Simulation summary

compound & method & remark & result \\
\hline
LaLuO$_{3}$/La$_{0.5}$Bi$_{0.5}$ScO$_{3}$ interface, pseudomorphic on BaSnO$_{3}$(001) & a dielectric-dependent hybrid + SOC & - & barrier height for holes going from LaLuO$_{3}$ to La$_{0.5}$Bi$_{0.5}$ScO$_{3}$ -0.258 eV; computed band gap E$_{g}$ of LaLuO$_{3}$ 6.608 eV; computed band gap E$_{g}$ of La$_{0.5}$Bi$_{0.5}$ScO$_{3}$ 3.858 eV \\
hexagonal Nb$_{2}$GaC(10$\bar{1}$0) contact to rhombohedral BaGeF$_{6}$(11$\bar{2}$0) & r²SCAN+rVV10 with HSE06 band edges & this method failed a lab check: a barrier's change between two metals on one substrate & Schottky barrier Φ$_{n}$ 1.33 eV; Schottky barrier Φ$_{p}$ 7.22 eV \\
tetragonal Li$_{2}$CN$_{2}$(100)/trigonal SrGeTeO$_{6}$(11$\bar{2}$2) junction & r²SCAN+rVV10 with HSE06 band edges & - & barrier height for holes going from Li$_{2}$CN$_{2}$ to SrGeTeO$_{6}$ 2.93 eV; barrier height for electrons going from SrGeTeO$_{6}$ to Li$_{2}$CN$_{2}$ 2.60 eV \\
Hf2Si on β-Ga2O3(001) & r²SCAN with HSE06 band edges & this method failed its lab check & Schottky barrier Φ$_{n}$ -0.12 eV; Schottky barrier Φ$_{p}$ 4.31 eV \\